1. KCaTa2O6 in Pmn21: DFT (r2SCAN) polarization-dependent reflectance difference (633 nm) 5 points, avg. imaginary dielectric constant from band-to-band transitions (800–2500 nm) 0.7, volume-normalized absorption cross-section of a small spherical particle in water, averaged over λ = 700–1350 nm 42.7 μm² per μm³, volume-normalized absorption cross-section of a small spherical particle in water, averaged over λ = 400–700 nm 3.0 μm² per μm³
2. Ga2TaO3 in P-31m: r2SCAN+rVV10 polarization-dependent reflectance difference (633 nm) 74 points
3. yttrium hafnium nitride (YHfN$_{2}$) in Fd$\bar{3}$m: DFT (r2SCAN) polarization-dependent reflectance difference (633 nm) 0 points, avg. imaginary dielectric constant from band-to-band transitions (800–2500 nm) 5.5, volume-normalized absorption cross-section of a small spherical particle in water, averaged over λ = 700–1350 nm 2.6 μm² per μm³, volume-normalized absorption cross-section of a small spherical particle in water, averaged over λ = 400–700 nm 46.5 μm² per μm³
4. zirconium aluminum carbide (ZrAl$_{3}$C$_{3}$) in P6$_{3}$/mmc: DFT (r2SCAN) polarization-dependent reflectance difference (633 nm) 21 points, avg. imaginary dielectric constant from band-to-band transitions (800–2500 nm) 0.2, volume-normalized absorption cross-section of a small spherical particle in water, averaged over λ = 700–1350 nm 17.4 μm² per μm³, volume-normalized absorption cross-section of a small spherical particle in water, averaged over λ = 400–700 nm 8.9 μm² per μm³
5. anti-ThCr2Si2-type La$_{2}$BiO$_{2}$: DFT (r2SCAN) polarization-dependent reflectance difference (633 nm) 24 points, avg. imaginary dielectric constant from band-to-band transitions (800–2500 nm) 0.3, volume-normalized absorption cross-section of a small spherical particle in water, averaged over λ = 700–1350 nm 28.0 μm² per μm³, volume-normalized absorption cross-section of a small spherical particle in water, averaged over λ = 400–700 nm 6.2 μm² per μm³
6. Li$_{16}$Cu$_{5}$Al$_{11}$ intermetallic in P$\bar{4}$m2: DFT (r2SCAN) polarization-dependent reflectance difference (633 nm) 21 points, redness minus yellowness (a* − b*) 45
7. lithium magnesium zirconium nitride (Li$_{4}$MgZr$_{15}$N$_{20}$) in I4/m: DFT (r2SCAN) polarization-dependent reflectance difference (633 nm) 11 points, avg. imaginary dielectric constant from band-to-band transitions (800–2500 nm) 4.6, volume-normalized absorption cross-section of a small spherical particle in water, averaged over λ = 700–1350 nm 27.7 μm² per μm³, volume-normalized absorption cross-section of a small spherical particle in water, averaged over λ = 400–700 nm 11.1 μm² per μm³
8. zirconium nitride in P6$_{3}$/mmc: r2SCAN+rVV10 polarization-dependent reflectance difference (633 nm) 16 points